DFT results

compound  symmetry  system  theory  remark  result  expt.
Hf2ZrS4Se2  Cm, #8  2D slab, 1-layer slab  HISS+SOC  -  computed band gap 1.88 eV  -
Ga3AlN3P  R3m, #160  -  r2SCAN meta-GGA  -  lattice constant a 6.660 Å; lattice constant c 8.222 Å  -
HfZrS2Se2  P2/m, #10  neutral missing Hf atom (VHf) (next to 2 S and 4 Se), 24-site supercell, all Δμ = 0 relative to the elemental phases  MS-PBEl  doubtful: it includes the strain energy of another functional's geometry  formation energy 6.64 eV  -
(110)-oriented BeGeSb2 surface  I-42d, #122  thickness t = 10.3 Å  HSE06 hybrid DFT  -  ionization energy 4.96 eV  -
francium potassium aluminum chloride (Fr2KAlCl6)  Fm-3m, #225  (110)-oriented surface, thickness t = 11.2 Å  GAM  doubtful: it includes the strain energy of another functional's geometry  surface energy 0.23 J/m2  -
scheelite-type ScVO4  I41/a  (001) surface, 13.2 Å film  r2SCAN+D3(BJ)  -  electron affinity 5.33 eV  -
Hf-Zr-Nb-Sn compound HfZrNb2Sn2  I4mm, #107  -  r2SCAN+SOC  -  density of states within about 0.2 eV of the Fermi level 0.497 states/eV per atom  -
Ni-Sn compound Ni3Sn4  R-3m, #166  -  DFT (PBEsol)  -  formation energy -0.27 eV/atom  Ni3Sn4 (C2/m): formation enthalpy -168 kJ/mol (298 K)
francium copper oxide (FrCuO2)  Cmcm, #63  (100)-oriented surface, thickness t = 13.7 Å  HSE06 hybrid DFT  -  computed band gap 2.78 eV  -
Y-Ti-Co compound YTi2Co3  P4/mmm, #123  -  r2SCAN meta-GGA  -  lattice constant a 2.981 Å; lattice constant c 9.807 Å  -
LaAgO  P4/nmm  (100) surface, 6.0 Å film  HSE06 hybrid DFT  -  electron affinity 1.99 eV  -
Sr2Cu3Al6  P-62m  (10-10) surface, 13.4 Å film  r2SCAN meta-GGA  -  mean distance to the nearest neighbour 2.586 Å; distance between the film's outermost nuclei 11.29 Å; shortest distance between two atoms 2.334 Å  -
FeGeOS  P212121  -  DFT (PBEsol)  -  bulk modulus 75 GPa  -
Mg-Ag compound MgAg3  -  (0001) thin film, thickness ≈ 7 Å, Zn substituted for the outermost Ag  DFT (PBEsol)  -  work function 4.27 eV  -
(010)-oriented Pb3S2Se surface  P21/m, #11  thickness t = 8.4 Å  r2SCAN meta-GGA  -  electron affinity 3.13 eV  -
rubidium lithium bismuth chloride (RbLi2BiCl6)  R-3, #148  substitutional Pb on the Bi site (PbBi), 1 in every 4 substituted  r2SCAN+rVV10  doubtful: it includes the strain energy of another functional's geometry  substitution energy 0.88 eV  -
ordered Mg0.25Cd0.75S  P3m1, #156  substitutional Zn on the Cd site (ZnCd) (site 1 of 3), 1 in every 12 substituted  rMS-RPBEl  -  computed widest gap near the Fermi level 1.946 eV; computed gap between filled and empty levels 1.946 eV  -
(100)-oriented InSeO3F surface  P21/m, #11  thickness t = 8.4 Å  HSE03  doubtful: it includes the strain energy of another functional's geometry  surface energy 0.41 J/m2  -
AlB4N4P  Cm, #8  -  PET-OMat-S (machine-learned potential)  -  formation energy -0.79 eV/atom  -
Mo-Co-Ga compound MoCoGa  F-43m, #216  -  HSE06 hybrid DFT  -  computed widest gap near the Fermi level 0.319 eV; computed gap between filled and empty levels 0.319 eV  -
Ba-Ag-Ga compound Ba4Ag2Ga  R-3m, #166  neutral Ag antisite on the Ga site (AgGa), 28-site supercell, all Δμ = 0 relative to the elemental phases  DFT (PBEsol)  -  formation energy 0.36 eV  -
zirconium aluminum nitride (Zr3AlN2)  P63/mmc, #194  -  HSE06 hybrid DFT  -  density of states within about 0.4 eV of the Fermi level 0.338 states/eV per atom  -
CdSn2O2Br2  C2/m, #12  2D slab, 3 monolayers  rVV10  -  computed band gap 1.90 eV  -
HfZrCN  P3m1, #156  substitutional Cl on the N site (ClN) (site 1 of 3), 1 in every 9 substituted  MACE-MPA-0 (machine-learned potential)  -  substitution energy 3.59 eV  -
hafnium niobium molybdenum carbide (HfNb2MoC4)  C2/m, #12  -  DFT (PBEsol)  without LO-TO splitting  highest zone-center phonon frequency 685 cm-1  -
InGa7Se4S4  Pm, #6  neutral interstitial Ga (Ga(i)), 32 atoms per supercell  r2SCAN+D3(BJ)  -  largest shift of a host atom 0.222 Å  -
Cu3AgZn2Sn2S8  P1, #1  -  PET-OMat-S (machine-learned potential)  -  bulk modulus 61 GPa  -
Nb-Co compound NbCo2  Fd-3m, #227  substitutional Ru on the Nb site (RuNb), 1 in every 8 substituted  DFT (PBEsol)  -  substitution energy 0.30 eV  -
Ni-In compound NiIn5  I4/mcm, #140  substitutional Pb on the In site (PbIn) (10-fold site), 1 in every 20 substituted  DFT (PBEsol)  -  substitution energy 0.52 eV  -
In5Ga3Te4Se4  Cm, #8  2D slab, 1-layer slab  rVV10  -  mean electron effective mass 0.33 m_e  -
Mo-Pd-Al compound MoPd6Al  P4/mmm, #123  neutral missing Pd atom (VPd) (next to 4 Al and 8 Pd), 32-site supercell, all Δμ = 0 relative to the elemental phases  HSE06 hybrid DFT  doubtful: it includes the strain energy of another functional's geometry  formation energy 1.72 eV  -
yttrium carbide (Y3C)  -  (11-20) thin film, thickness ≈ 7 Å  r2SCAN meta-GGA  -  density of states within about 0.2 eV of the Fermi level 0.807 states/eV per atom  -